First-principles data

compound & space group & functional & result \\
\hline
NaV(SO$_4$)$_2$ & C2/m & r²SCAN+U & spin polarisation of a current along its best direction 0.0 %; largest altermagnetic splitting 0.00 eV; mean altermagnetic splitting 0.000 eV \\
K4ScCr2F12 & Cm & r²SCAN+U & spin polarisation of a current along its best direction 0.0 %; largest altermagnetic splitting 0.00 eV; mean altermagnetic splitting 0.000 eV \\
yttrium ruthenate & Fd-3m & r²SCAN & spin polarisation of a current along its best direction 0.0 %; largest altermagnetic splitting 0.00 eV; mean altermagnetic splitting 0.000 eV; lead of the best altermagnetic order over the best other 0.0 meV per magnetic atom \\
CoNbO$_4$ & I4$_1$md & r²SCAN+U & spin polarisation of a current along its best direction 0.0 %; largest altermagnetic splitting 0.00 eV; mean altermagnetic splitting 0.000 eV \\